Relaxed structures from a DFT study of P on In's site near the interface of Al2O3 on In-terminated InP(001)

They can include metastable forms and reference structures, such as a clean host or a free molecule. Learned potentials proposed many of the starting structures, and made any amorphous part.

A periodic cell (Al116H4In111O196P97, charge -1, net moment 1 μB), relaxed in HSE06:
524
Lattice="11.8136 11.8136 0 -11.8136 11.8136 0 0.3338 0.4991 31.6408" pbc="T T T"
In -5.378 5.696 0.024
In -5.376 17.51 0.014
O -3.962 10.818 0.082
O 7.869 10.812 0.104
In -11.3 11.947 0.07
In 0.499 11.939 0.075
In -2.821 3.051 0.151
In 2.76 3.307 0.225
In -0.32 6.312 0.179
In -2.833 14.869 0.158
In 2.736 15.124 0.233
In -0.322 18.114 0.173
In -5.752 11.849 0.407
In 6.075 11.84 0.434
In -2.91 9.224 0.873
In 8.92 9.216 0.898
In -8.878 9.1 0.984
In 2.931 9.099 0.992
P 4.518 4.741 1.565
P 4.512 16.551 1.568
P -1.521 4.648 1.698
P -4.405 13.579 1.701
P 7.421 13.583 1.705
P -1.529 16.462 1.703
P 1.546 1.711 1.817
P -4.496 7.478 1.772
P 7.318 7.474 1.773
P 1.532 13.521 1.824
P 1.362 19.237 1.842
P 1.361 7.423 1.851
P -1.195 10.764 1.856
P 10.636 10.765 1.857
P -7.261 10.64 2.037
P 4.548 10.637 2.047
In 0.015 3.199 3.182
In 3.064 6.075 3.219
In -2.854 12.116 3.207
In 8.971 12.115 3.205
In 0.005 15.011 3.19
In -5.913 15.078 3.151
In 5.902 15.078 3.152
In 3.061 17.893 3.219
In -2.96 6.094 3.256
In 0.035 9.115 3.317
In -2.966 17.904 3.263
In 0.044 20.925 3.319
In -5.834 8.992 3.361
In 5.978 8.986 3.362
In -8.837 12.144 3.381
In 2.97 12.147 3.386
P -1.443 1.779 4.74
P -4.431 4.646 4.738
P 1.543 4.628 4.684
P -1.456 7.588 4.72
P -4.32 10.574 4.689
P 7.498 10.569 4.679
P -7.282 13.595 4.747
P -1.453 13.59 4.748
P 4.531 13.594 4.747
P 1.538 16.445 4.685
P -4.435 16.454 4.743
P -1.456 19.401 4.719
P -7.392 7.594 4.777
P 4.422 7.588 4.779
P -10.265 10.568 4.791
P 1.543 10.566 4.792
In 0.029 0.262 6.193
In -2.924 3.21 6.221
In 3.001 3.199 6.219
In -5.869 6.137 6.225
In 0.073 6.13 6.165
In 5.94 6.13 6.231
In -2.892 9.098 6.206
In 8.92 9.095 6.204
In -5.82 12.048 6.178
In 5.997 12.038 6.165
In 0.025 12.073 6.198
In -2.933 15.021 6.234
In 2.999 15.015 6.216
In 0.068 17.945 6.17
In -8.809 9.109 6.269
In 3.001 9.103 6.266
P 1.519 1.721 7.681
P -1.418 4.683 7.669
P 4.463 4.669 7.707
P -4.39 7.639 7.678
P 1.513 7.608 7.689
P 7.422 7.634 7.677
P -7.309 10.599 7.688
P -1.433 10.583 7.682
P 4.512 10.587 7.679
P 10.381 10.584 7.673
P -4.383 13.52 7.703
P 1.521 13.533 7.679
P 7.435 13.518 7.678
P -1.425 16.498 7.676
P 4.465 16.487 7.696
P 1.508 19.43 7.687
In -2.892 6.168 9.141
In 3.015 12.06 9.143
In 5.961 15.007 9.143
In 0.045 3.202 9.161
In 2.992 6.146 9.175
In -5.852 9.115 9.176
In 0.037 9.099 9.152
In 5.953 9.096 9.178
In -8.813 12.065 9.159
In -2.901 12.051 9.18
In 8.909 12.052 9.16
In -5.862 15.01 9.169
In 0.043 15.012 9.159
In -2.9 17.98 9.15
In 2.998 17.969 9.162
In 0.032 20.92 9.151
P -1.436 1.724 10.632
P -4.378 4.69 10.6
P -7.329 7.617 10.633
P -1.424 7.625 10.637
P -10.318 10.596 10.62
P 1.522 10.585 10.602
P 7.434 10.577 10.638
P -7.35 13.549 10.639
P -1.42 13.532 10.646
P 4.485 13.545 10.617
P -4.379 16.507 10.624
P 1.509 16.511 10.626
P -1.426 19.443 10.638
P 1.501 4.695 10.65
P 4.485 7.595 10.655
P -4.381 10.583 10.657
In -2.9 3.237 12.087
In 2.986 3.219 12.106
In -5.83 6.154 12.119
In -2.902 9.09 12.12
In 2.956 9.074 12.065
In 8.898 9.089 12.111
In 0.068 12.049 12.124
In -5.848 12.099 12.117
In 5.977 12.09 12.096
In 11.829 12.053 12.131
In -2.892 15.045 12.1
In 3.012 15.045 12.07
In 0.048 17.976 12.137
In 2.964 20.903 12.06
In 5.97 6.13 12.163
In 0.032 6.161 12.155
P -7.371 10.57 13.478
P 4.46 10.556 13.466
P 1.541 13.594 13.539
P 1.452 1.801 13.567
P 4.489 4.62 13.635
P -1.456 4.684 13.629
P -4.333 7.588 13.608
P 7.485 7.595 13.629
P 1.497 7.66 13.628
P -1.428 10.566 13.572
P 10.337 10.566 13.604
P -4.357 13.591 13.572
P 7.446 13.598 13.56
P -1.406 16.482 13.608
P 4.48 16.496 13.573
P 1.513 19.472 13.608
In -8.872 12.048 14.885
In 3.029 12.065 14.912
In 2.986 6.132 15.033
In -5.769 9.227 14.95
In 5.973 9.172 14.956
In -2.878 12.086 15.044
In -0.069 9.064 15.135
In 8.895 12.117 15.052
In 0.081 15.019 15.106
In 5.938 15.023 15.069
In 3.02 17.985 15.051
In -0.048 20.861 15.106
In -0.025 3.215 15.15
In -2.892 6.124 15.187
In -5.798 14.992 15.154
In -2.855 17.909 15.153
P 4.59 7.59 16.431
P -7.219 7.661 16.42
P 1.402 10.765 16.382
P -4.61 10.91 16.392
P 4.641 13.302 16.443
P 1.379 22.55 16.391
P 7.259 10.776 16.456
P -7.355 13.346 16.47
P -1.358 13.519 16.549
P 1.446 4.792 16.569
P 10.37 13.481 16.642
P 1.586 16.522 16.557
P -4.321 16.421 16.66
P 7.39 16.436 16.651
P -1.323 19.291 16.712
P -1.427 7.558 16.767
In 2.935 9.11 17.434
In 8.797 9.123 17.524
In -3.165 9.257 17.543
In 3.003 21.018 17.525
In 2.898 3.069 17.646
In 3.046 14.763 17.658
In 6.323 6.442 17.935
In -5.562 6.494 17.98
P -6.874 11.914 18.13
In 0.266 12.32 18.147
In 8.79 14.814 18.149
In 0.288 0.439 18.166
In -2.708 14.971 18.194
O 1.459 7.957 18.37
In 0.45 17.948 18.417
O 1.496 19.733 18.366
In 0.321 6.24 18.467
In 6.028 12.167 18.454
O 7.277 8.116 18.586
O -4.64 8.19 18.604
O 1.455 2.041 18.778
O 1.504 13.866 18.779
H -1.771 16.319 18.824
O 7.747 13.217 19.146
O -7.457 15.12 19.116
O -3.511 13.459 19.182
O 4.42 15.12 19.171
H -2.235 4.044 19.28
O 2.691 10.123 19.304
O 8.602 10.223 19.35
O -9.268 10.139 19.382
O -3.258 10.221 19.436
O 3.359 5.977 19.649
O -7.596 12.394 19.552
Al 1.3 9.02 19.747
O 3.402 17.805 19.692
O 5.625 10.25 19.812
O 4.307 12.483 19.758
Al 1.246 20.724 19.778
O 0.652 4.598 19.889
Al 7.118 9.287 19.914
O 0.737 16.428 19.916
O -5.77 17.621 19.934
Al 4.571 4.809 19.97
Al -4.783 9.307 19.997
O -0.402 9.348 20.026
Al 4.598 16.619 20.018
O 6.075 17.614 19.975
O -0.448 21.139 20.013
O -0.291 11.787 20.061
O 11.479 11.781 20.075
Al 1.07 2.921 20.242
O -6.389 9.954 20.191
Al 1.118 14.741 20.245
Al 10.062 10.636 20.326
Al -1.75 10.663 20.334
Al 3.966 10.834 20.322
Al -7.928 10.684 20.423
O -0.163 6.93 20.616
O -0.092 18.774 20.64
Al -7.409 14.063 20.67
Al 4.353 14.028 20.753
Al -3.773 13.254 20.87
O -0.448 2.457 21.014
Al 7.926 13.217 20.961
O -5.548 13.975 21.012
O -0.406 14.285 21.014
Al 3.04 6.786 21.117
O 2.224 8.307 21.096
O 6.22 13.968 21.137
O 2.237 20.114 21.14
O 2.563 2.902 21.215
O 2.584 14.731 21.244
Al 3.091 18.614 21.163
O 9.486 12.246 21.339
Al 0.385 5.486 21.379
O -4.608 8.164 21.405
O 7.11 8.21 21.374
O -2.244 12.245 21.381
Al 0.444 17.322 21.393
Al -5.618 6.695 21.546
Al 6.158 6.685 21.511
Al -0.872 8.347 21.515
O -7.087 15.788 21.542
Al -0.909 20.136 21.509
O 4.738 15.808 21.604
O -2.311 21.349 21.617
O -2.242 9.568 21.662
O -3.278 14.903 21.727
O 8.494 14.855 21.702
Al -0.446 12.593 21.784
Al 11.324 12.588 21.778
O -8.754 10.63 22.047
O 3.154 10.627 21.986
Al -1.6 3.244 22.14
O 2.059 5.629 22.104
O 4.496 6.883 22.116
O 7.269 11.933 22.145
O -4.475 11.959 22.072
O -7.529 12.875 22.143
Al -5.097 15.448 22.064
Al 6.657 15.465 22.137
O 2.103 17.451 22.149
Al -1.556 15.068 22.15
O 4.534 18.701 22.168
O 4.248 12.953 22.348
O -0.938 4.876 22.401
O -0.889 16.703 22.398
O -10.626 12.719 22.528
O 1.223 12.709 22.55
O -4.924 17.223 22.513
Al 3.018 4.06 22.561
Al 2.134 9.237 22.623
Al 3.04 15.875 22.603
O 6.892 17.224 22.57
O -2.015 19.173 22.63
O -1.963 7.384 22.658
Al 8.408 8.545 22.681
Al -3.358 8.556 22.697
O 0.325 9.036 22.698
Al -5.853 12.837 22.698
O 0.268 20.834 22.699
Al 2.08 21.034 22.671
Al 5.921 12.861 22.816
Al -8.987 12.181 22.919
Al -2.864 11.494 22.996
Al 8.911 11.486 23.008
Al 2.827 12.112 23.004
O 10.807 11.441 23.205
O -0.963 11.471 23.261
O -0.895 2.297 23.462
O -0.857 14.124 23.47
O -5.372 14.439 23.488
O 6.464 14.458 23.581
Al -1.594 17.816 23.641
O 1.556 3.712 23.743
Al -1.61 6.007 23.658
O 4.097 4.732 23.831
O 2.855 8.079 23.78
O 1.586 15.521 23.776
O 2.841 19.883 23.811
Al 0.963 2.033 23.929
Al 3.769 6.538 23.936
O 8.49 9.95 23.866
O -3.313 9.973 23.877
O 4.116 16.543 23.886
O -4.236 7.687 24.047
O 7.542 7.672 24.024
Al -0.061 10.203 23.995
Al 0.994 13.838 23.96
Al 3.791 18.355 23.974
Al -0.106 22.004 23.998
O -3.025 12.91 24.141
O 1.771 10.308 24.243
O 8.778 12.889 24.167
Al -4.583 17.776 24.202
Al -4.62 5.996 24.259
O 1.693 22.078 24.29
O -2.909 16.972 24.431
O -2.921 5.176 24.464
O -5.71 12.216 24.512
O -9.018 13.066 24.462
O -0.138 6.335 24.607
O 6.104 12.219 24.594
O 2.756 13.018 24.552
O -0.14 18.157 24.611
Al -4.544 13.532 24.731
Al 7.279 13.522 24.805
Al 1.135 5.076 24.863
O 5.232 6.786 24.882
Al 1.143 16.896 24.877
O 5.27 18.63 24.894
Al -1.571 13.432 25.093
Al 10.234 13.435 25.109
Al 2.371 8.941 25.248
Al -3.679 8.945 25.3
Al 8.127 8.928 25.298
Al 2.343 20.74 25.278
O 0.216 1.397 25.396
O 2.576 5.913 25.378
O -0.842 9.543 25.426
O 0.217 13.243 25.428
Al -6.837 16.442 25.373
Al 4.991 16.379 25.409
O -5.08 16.557 25.381
O 6.736 16.562 25.433
O 2.577 17.736 25.406
O -0.881 21.351 25.435
O 6.314 9.542 25.597
O -5.497 9.556 25.601
O -2.399 7.576 25.772
O -2.426 19.375 25.762
Al -3.351 4.114 25.914
Al -0.486 7.746 25.883
Al -3.359 15.915 25.896
Al -0.501 19.555 25.892
O -1.654 3.299 25.995
Al -5.776 11.249 26.005
Al -8.153 13.237 26.012
O -1.668 15.11 25.997
Al 5.368 8.129 26.052
Al -6.445 8.153 26.07
Al 6.044 11.225 26.068
Al 3.656 13.203 26.069
O -7.264 14.821 26.101
O 4.564 14.779 26.145
O -4.061 14.283 26.196
O 7.779 14.292 26.247
O 0.997 4.264 26.447
O 1.216 8.291 26.382
O 3.696 8.726 26.367
O 1.193 20.093 26.416
O 3.684 20.538 26.386
O -2.119 12.264 26.487
O 9.695 12.267 26.507
O 0.99 16.085 26.462
O -7.277 11.843 26.691
O 4.541 11.814 26.756
O -3.252 9.707 26.904
O 8.548 9.706 26.901
Al -1.577 10.506 26.882
Al 10.226 10.503 26.896
Al 0.719 0.957 26.984
O 4.461 5.338 27.028
Al 0.72 12.78 27.005
O 4.464 17.13 27.038
Al 2.58 5.074 27.132
Al -0.434 3.576 27.247
O -0.746 6.521 27.213
Al -2.509 6.63 27.248
O 0.217 11.167 27.248
Al -0.445 15.384 27.245
Al 2.58 16.885 27.152
O -0.77 18.331 27.214
Al -2.534 18.438 27.245
O 0.216 22.975 27.248
O 6.52 7.444 27.262
O -5.29 7.451 27.272
O 2.36 13.238 27.317
O -9.454 13.25 27.26
O -4.92 12.066 27.38
O 6.905 12.072 27.419
O -3.226 16.848 27.434
O -3.197 5.037 27.454
Al -3.434 13.09 27.56
Al 8.39 13.096 27.6
Al 2.568 8.073 27.751
Al 2.563 19.876 27.771
Al 4.776 15.45 27.903
Al -7.039 15.46 27.866
O -0.294 1.978 28.044
O 1.902 6.41 28.108
O -0.304 13.795 28.058
O 1.896 18.215 28.132
Al 5.513 6.321 28.284
Al -4.169 8.844 28.259
Al 7.633 8.848 28.259
Al 5.521 18.13 28.286
O 3.034 3.781 28.352
O -1.016 9.411 28.42
O 3.035 15.591 28.376
O -1.027 21.232 28.428
Al -6.456 12.175 28.496
Al 5.359 12.168 28.539
Al 0.253 6.118 28.568
O 4.12 7.545 28.56
O -6.962 13.887 28.592
O 4.856 13.883 28.639
O -5.698 16.433 28.647
Al 0.238 17.928 28.564
O 4.125 19.349 28.566
O -2.989 7.46 28.671
O -5.719 9.671 28.667
O 6.078 9.675 28.654
O -3.306 14.48 28.722
O 6.128 16.43 28.657
O -3.002 19.275 28.669
O -0.155 4.414 28.824
Al 0.384 10.361 28.777
O 8.53 14.485 28.763
O -0.176 16.226 28.826
Al 0.385 22.169 28.778
O 1.976 9.521 28.855
Al -8.778 13.728 28.898
Al 3.036 13.728 28.944
Al -3.975 16.052 28.905
Al 7.854 16.061 28.921
O 1.973 21.327 28.867
O -2.638 12.124 29.029
O 9.191 12.126 29.052
O -8.15 11.934 29.286
O 3.667 11.939 29.341
Al -1.186 13.021 29.417
Al 10.65 13.025 29.419
Al -6.655 8.542 29.582
Al 5.149 8.547 29.58
Al -1.812 8.391 29.675
Al -1.823 20.202 29.677
O -0.348 7.095 29.822
O -3.336 9.537 29.76
O 8.464 9.536 29.759
O -0.363 18.907 29.819
O -0.052 11.699 29.91
O -0.037 23.513 29.909
O -5.731 7.071 29.959
O 6.078 7.077 29.953
Al -8.801 10.504 29.954
Al 3.002 10.498 29.967
Al -3.817 11.196 29.962
Al 8.014 11.198 29.986
O -5.401 12.045 29.998
O 6.424 12.033 30.028
O 1.728 2.132 30.124
Al 0.566 3.478 30.173
O 1.71 13.949 30.15
Al 0.54 15.289 30.176
O -3.717 4.817 30.635
O -3.726 16.622 30.621
O -0.915 2.48 30.724
O -7.66 9.376 30.712
O 4.147 9.37 30.719
O -0.942 14.292 30.724
H -7.536 14.833 30.86
H 4.252 14.844 30.861
O 1.282 4.714 31.201
O 1.255 16.53 31.205
O -1.447 8.439 31.428
O 2.099 10.838 31.429
O -9.688 10.858 31.422
O -1.454 20.248 31.429
